Calculated properties

## Mg2Pd4Al3 (C2/m)
DFT-r2SCAN results
incompressibility: 110 GPa

## TiPd8Al2 (C2/m)
DFT-r2SCAN results
Ti-site V_zz: -1.61 ×10²¹ V/m²
(V_xx − V_yy)/V_zz at the Ti site: 0.43
abs(C_Q) for Ti: 9.59 MHz
maximum titanium nuclear quadrupole resonance (NQR) frequency: 2.02 MHz
Al-site V_zz: -1.09 ×10²¹ V/m²
(V_xx − V_yy)/V_zz at the Al site: 0.72

## CeNbO4Cl (C2/m)
DFT-r2SCAN results
⟨V_Bader⟩(Ce): 15.7 Å^3
⟨V_Bader⟩(Nb): 11.5 Å^3
⟨V_Bader⟩(O): 16.3 Å^3
⟨V_Bader⟩(Cl): 31.5 Å^3

## KNiBr3 (P63/mmc)
DFT-HSE06 results
maximum absolute site-projected moment within Ni spheres: 1.63 μB

## Cs2LiNp2S6 (C2/m)
r²SCAN+rVV10 shifted to the HSE06 gap results
refractive index along the b axis at 589 nm: 2.16
refractive index at 589 nm for light polarized along c: 2.34
index of refraction for 589 nm light polarized perpendicular to the bc-plane: 2.55

## Sn₃Zn₂O₈ (P6₃mc)
DFT-r2SCAN results
ΔH_f: -1.71 eV/atom

## Ti3VN4 (Cmmm)
DFT-r2SCAN results
avg. Bader charge (Ti): 1.87 e
avg. Bader charge (V): 1.58 e
avg. Bader charge (N): -1.80 e

## CrMnO₄ (Cmcm)
r²SCAN+U results
ratio of bulk to shear moduli (K/G): 1.59
longitudinal wave speed c_L: 5.57 km/s
shear wave velocity: 3.25 km/s
average sound velocity: 3.61 km/s
θ_D: 461 K
minimum lattice thermal conductivity κ_min: 1.2 W m-1 K-1

## PuBa₂RbO₆ (P2₁/c)
r²SCAN+U results
⟨V_Bader⟩(Rb): 24.0 Å^3
⟨V_Bader⟩(Ba): 25.5 Å^3
⟨V_Bader⟩(Pu): 13.0 Å^3
⟨V_Bader⟩(O): 16.2 Å^3

## Al₂Te₃ (Cc)
r²SCAN+rVV10 results
ΔH_f: -0.52 eV/atom
expt.: Al2Te3 (phase not stated): formation enthalpy = -78 kcal/mol (298 K, combustion microbomb calorimetry)

## TiCr₂FeO₆ (P1)
r²SCAN+U results
elastic constant C11: 342 GPa
elastic constant C12: 164 GPa
elastic constant C13: 155 GPa
elastic constant C22: 342 GPa
elastic constant C23: 149 GPa
elastic constant C33: 303 GPa

## Rb2NiSnBr6 (Fm-3m)
DFT-HSE06 results
maximum absolute site-projected moment within Ni spheres: 1.58 μB

## CuCaSr (Cmcm)
DFT-r2SCAN results
width of the hyperbolic region: 0.00 eV
average interband dielectric loss factor ε″ over the 800–2500 nm band: 25

## ZnGaAl (I4mm)
DFT-r2SCAN results
maximum ρλ over the transport axes: 6.37 ×10⁻¹⁶ Ω m²

## Br (Cmce)
r²SCAN+rVV10 results
incompressibility: 15 GPa
expt.: bulk modulus = 14.3 GPa (solid)

## Mn₅UP₃ (Pnma)
DFT-r2SCAN results
mean atomic volume: 14.0 Å3/atom

## IrSb₂ (Pnnm)
DFT-r2SCAN results
Sb-site V_zz: -18.1 ×10²¹ V/m²
(V_xx − V_yy)/V_zz at the Sb site: 0.33
abs(C_Q) for Sb: 238 MHz
maximum antimony nuclear quadrupole resonance (NQR) frequency: 69.9 MHz

## Ir₄MgY₂Ge₃ (P4̄m2)
DFT-r2SCAN results
ratio of absorption cross-section to particle volume for a small sphere suspended in water at wavelengths of 400 to 700 nm: 15 μm²/μm³
ratio of absorption cross-section to particle volume for a small sphere suspended in water at wavelengths of 700 to 1350 nm: 6.5 μm²/μm³

## Sc₈CO₃N₃ (R3̄m)
DFT-r2SCAN results
⟨V_Bader⟩(Sc): 10.1 Å^3
⟨V_Bader⟩(C): 15.2 Å^3
⟨V_Bader⟩(O): 13.1 Å^3
⟨V_Bader⟩(N): 14.3 Å^3

## Pd₃Rb₄Br₁₀ (I4/mmm)
r²SCAN+rVV10 results
⟨V_Bader⟩(Rb): 28.1 Å^3
⟨V_Bader⟩(Pd): 16.2 Å^3
⟨V_Bader⟩(Br): 33.9 Å^3

## C₆H₂₀N₆O₈Pt (P1̄)
r²SCAN+rVV10 results
VB1–VB2 splitting: 0.15 eV

## FeScSi₂ (Cmce)
DFT-r2SCAN results
ΔH_f: -0.57 eV/atom

## Ru₂SrBaSi₂ (P4mm)
r²SCAN+rVV10 results
interband part of Im ε(ω) at a photon energy of 0.5 eV: 37
interband part of Im ε(ω) at a photon energy of 0.75 eV: 31
interband part of Im ε(ω) at a photon energy of 1 eV: 20
interband part of Im ε(ω) at a photon energy of 1.25 eV: 13
interband part of Im ε(ω) at a photon energy of 1.5 eV: 9.1
interband part of Im ε(ω) at a photon energy of 2 eV: 8.7

## Rh2CuB (Cmcm)
DFT-r2SCAN results
maximum ρλ over the transport axes: 13.8 ×10⁻¹⁶ Ω m²